Calculated properties

Within HSE06 on r²SCAN geometries, Ge-doped InP (F-43m, 6.25% of P sites substituted, 1.2×10²¹ cm⁻³) (without spin-orbit coupling, r2SCAN+rVV10 cell size and shape kept as before doping, periodically spaced neutral dopants) (remark: not checked against measurements) is found to have a VBM position above E$_{F}$ of 0.227 eV and a height of the conduction-band minimum (CBM) above the Fermi energy of 1.450 eV. the reaction Ru(chd)(CO)2* → Ru(chd)(CO)* + CO* on Ru(10-11) (chd: 1,3-cyclohexadiene) was studied in r²SCAN+rVV10//rev-vdW-DF2 (remark: this method puts whole depositions too far uphill), where its surface reaction energy ΔE, each adsorbate in its own cell equals -0.66 eV. Within r²SCAN on HSE06 geometries, Tc on Si's site in diamond cubic Si (Fd-3m) (charge 0, spin 1/2, about D2d symmetry, nucleus: Si with 4 Si at 2.35 to 2.36 Å, 3.87 Å from the atom with the most spin, mean of 8 alike) is found to have a net spin within the atom's Voronoi cell of 0.004 electrons. Nb$_{4}$B$_{3}$C$_{2}$ (Cmcm) (geometry optimized at the r²SCAN level, axis convention c < a < b) was studied in r2SCAN, where its product of bulk resistivity and electron mean free path for current along a, with constant mean free path equals 16.3 ×10⁻¹⁶ Ω m², its ρ₀λ product along b (constant mean free path approximation) equals 60.8 ×10⁻¹⁶ Ω m², its resistivity–mean free path product for transport along c, constant-λ approximation equals 15.6 ×10⁻¹⁶ Ω m² and its product of bulk resistivity and electron mean free path ρ$_{0λ}$ (constant λ, conductivity averaged over directions) equals 21.1 ×10⁻¹⁶ Ω m². A neutral In atom on Si's site in clean Si(001)-2×1, with its top two layers of Ge (2.36 nm² cell) was studied in HSE06-D3(BJ)//r²SCAN+rVV10 (remark: r2SCAN+rVV10 missed its lab check; its electronic state is in doubt), where its layer-9-to-layer-3 segregation energy, inter-row position, negative values favour segregation equals -0.65 eV, its ΔE(9→4) between dimer rows, negative when favorable equals -0.42 eV and its energy of the atom in the sixth layer relative to the ninth layer equals -0.09 eV. Within B2GP-PLYP-D3(BJ)//ωB97X-D3(BJ), the gas-phase dissociative electron attachment e⁻ + 4-MeC6H4NH2 → C7H7⁻ (SMILES Cc1cc[c]cc1) + NH2 (parent molecule: 4-methylaniline) (remark: not checked against measurements) is found to have a minimum energy thermochemically required for the reaction at 0 K of 3.40 eV. the gas-phase reaction Te(OEt)2 → Te(OEt) + OEt was studied in PBE0-D3(BJ) (remark: not checked against measurements), where its bond-breaking enthalpy at 298 K equals 220.5 kJ/mol and its entropy of reaction at 298 K and 1 bar equals 201 J/(mol K). the gas-phase dissociative electron attachment e⁻ + AlH2(nPr) → AlH2⁻ + nPr was studied in PBE0-D3(BJ)//ωB97X-D3(BJ) (remark: not checked against measurements), where its minimum energy thermochemically required for the reaction at 0 K equals 2.11 eV.